Q: What does MS-PBEl give for Mg2Y2LuIn (P-3m1)?
A: The enthalpy of formation is -0.29 eV atom⁻¹.

Q: What does r2SCAN meta-GGA give for ScZr (Pbcm, no. 57) (2 + 2 superlattice)?
A: The DOS within ~0.4 eV of EF is 1.201 states/eV per atom.

Task: estimate the rev-vdW-DF2 result for Au₂CuNiSn₂ (Immm, no. 71) (at 4 GPa).
Answer: average volume per atom 17.2 Å3/atom

Q: What does MACE-MPA-0 (machine-learned potential) give for Cd₂O₄Pt (Pbam, no. 55)?
A: The B0 is 113 GPa.